formula; case; functional; remark; result
Br–H bond scission in adsorbed HBr on Mo(321) with a Br precoverage of 7.2 × 10^14 cm⁻²; lateral cell area: 1.11 nm²; RPBE//rev-vdW-DF2; the saddle is mainly another motion than the bond's breaking; reverse barrier referenced to the products adsorbed separately 2.14 eV
the reaction Si2H6* → SiH3SiH2* + H* on Ru(10-15) precovered with 8.9 O per nm²; 1.35 nm² cell; RPBE//rev-vdW-DF2; "the layer rearranges into a higher form than its reference, and a lower one may exist; an adsorbate has partly split; an adsorbed state may be short-lived; the search may have missed a lower arrangement of the layer; the barrier may be too low, as DFT didn't follow the whole path; the top lies below the separated reactants or products"; reverse barrier referenced to the products adsorbed separately 0.63 eV
surface dissociation step H2(ad) → 2 H(ad) on iridium(111) with a pre-existing nitrogen coverage of 5.8 atoms per nm²; lateral cell area: 1.03 nm²; r2SCAN+rVV10//rev-vdW-DF2; "the same calculation in rev-vdW-DF2 missed its lab check on clean surfaces' barriers; the saddle is mainly another motion than the bond's breaking; the top lies below the separated reactants or products"; "reverse barrier referenced to the products adsorbed separately 1.06 eV; TS energy vs. gas-phase reactant -0.12 eV"
N2H4* + F* → NH2NH* + HF* over Rh(111) at an F precoverage of 9.9 per nm²; lateral cell area: 1.01 nm²; r2SCAN+rVV10//rev-vdW-DF2; "the same calculation in rev-vdW-DF2 missed its lab check on clean surfaces' barriers; an adsorbed state may be short-lived; the slab's lower magnetic state isn't used"; reverse barrier referenced to the products adsorbed separately 0.84 eV
surface reaction Si2H6* → SiH3SiH2* + H* on silicon-terminated tetragonal MoSi2(112) precovered with 1.8 C6H6/nm²; lateral cell area: 1.65 nm²; rev-vdW-DF2; "this method missed its lab check on clean surfaces' barriers; an adsorbed state may be short-lived; DFT didn't follow the whole path"; reverse barrier referenced to the products adsorbed separately 1.09 eV
the reaction NiCl2* → NiCl* + Cl* on Ni/Si-terminated NiSi(111) precovered with 7.8 Ni per nm²; 1.16 nm² cell; rev-vdW-DF2; "this method missed its lab check on clean surfaces' barriers; the barrier may be too high, as the path starts above the reactants' lowest state; the saddle has no imaginary mode on a rigid slab"; "reverse barrier referenced to the products adsorbed separately 0.49 eV; TS energy vs. gas-phase reactant -4.21 eV"